Calculated properties

1. amorphous oxide with a metal composition of In:Ga:Zn = 2:2:1, O atom (neighbours Zn at 1.89 Å (which has 4 O), In at 2.05 Å (5 O), In at 2.07 Å (6 O)), defect-free, quenched sample 2, 1 eV broadening, energy scale calibrated to ZnO's measured peak: LAK with a full core hole on r2SCAN geometries (remark: not checked against measurements; a learned potential made the glass) absolute height of the 1st of 5 peaks in the oxygen K-edge absorption spectrum 0.56 Mb, cross section at the 2nd of 5 maxima in the O K-edge NEXAFS 0.77 Mb, O K-edge absorption cross section at the 3rd of 5 peaks 0.80 Mb, photoabsorption cross-section σ at O K-edge peak 4 of 5 0.73 Mb, photoabsorption cross-section σ at O K-edge peak 5 of 5 0.57 Mb
2. clean NiSi(010) (Pnma setting, b the shortest axis), Cl atom (in Cl2HSi; bonded to Si) of reacted SiHCl3 (split into Cl2HSi (on Ni and Si) and Cl (on Si)), coverage 0.89 per nm²: RPBE ΔSCF on r2SCAN+rVV10 geometries (remark: not checked against measurements; the thin slab distorts; the surface is metastable, as it has a lower form; other products may be lower) ΔBE(Cl 2p3/2) vs. Cl bonded to Si in SiHCl$_3$(g) (adsorbate-free surface work function Φ added) -2.48 eV
3. orthorhombic Pca2₁ HfO$_2$ with Zr on 25% of cation sites, the dopants ordered in consecutive neighbouring cation planes perpendicular to the polar phase's b axis, stress-free, Hf24Zr8O64 cell, uniform polarization reversal with oxygen crossing the cation planes, through Pbcm: HSE06 on r2SCAN+rVV10 geometries (remark: not checked against measurements) activation barrier for ferroelectric switching 191.0 meV per formula unit
4. electron-impact ion-pair formation of Bi⁺ and S⁻ from gas-phase BiS: PBE0-D3(BJ)//ωB97X-D3(BJ) (remark: not checked against measurements; an atom's spin-orbit lowering may be too small) thermochemical threshold at 0 K 8.65 eV